Calculated properties

When La2Lu3Pd2Ag2 [I4/mmm] is calculated with DFT-PBEsol, the calculated electronic band gap is 0.00 eV. When Na2SiS3 [Cmc21, #36] is calculated with DFT-r2SCAN, the calculated electronic band gap is 3.50 eV. When CuScTe2 [R3m, #160] is calculated with DFT-HSE06, the calculated electronic band gap is 0.75 eV. We ran r2SCAN+D4 on Sc2O2ICl [Pmm2] and found that its calculated electronic band gap is 2.21 eV. In experiments on InGaO3 (β-Ga2O3 type, C2/m), the band gap is 3.3 eV (approximate). When InGaO3 [R3c, #161] is calculated with DFT-HSE06, the calculated electronic band gap is 3.43 eV. We ran DFT-HSE06 on K2AgAsCl6 [Fm-3m, #225] and found that its calculated electronic band gap is 1.95 eV. When SrGeF4 [P4/nmm, #129] is calculated with DD-r2SCANH with spin-orbit coupling, the calculated electronic band gap is 7.19 eV. We ran DFT-r2SCAN on SrMgBiH [P-3m1, #164] and found that its calculated electronic band gap is 1.27 eV.